When AlCo (P2_13) is calculated with PET-OMat-S (machine-learned potential), the shear modulus (Hill average) is 70.11 GPa, the Young's modulus (Hill average) is 183.3 GPa, the elastic constant C11 is 265.8 GPa, the elastic constant C12 is 104.5 GPa, the elastic constant C44 is 63.84 GPa and the Poisson's ratio (Hill average) is 0.307. Experimentally, AlCo (B2, Pm-3m) has a Young's modulus of 294 GPa.

When Ag2AlCo3(100) (C2/m) (12.2 Å film) is calculated with GGA-PBEsol, the density of states within about 0.2 eV of the Fermi level is 0.952 states/eV per atom, the spin polarisation near the Fermi level is -61.72 % and the largest spin moment on one atom is 1.692 μB.